Q: What does r2SCAN+rVV10 give for w-InN with a 180° domain wall on (21-30) (IDB* structure, kink-kink separation 2.5 cells, kink-mediated wall motion using the existing kinks) (remark: one structure has almost no gap)?
A: The In mean bond length (domain interior) is 2.158 Å, the mean bond length d_av of In in the domain-wall layer is 2.154 Å and the In mean bond length (moving domain wall, transition state) is 2.150 Å.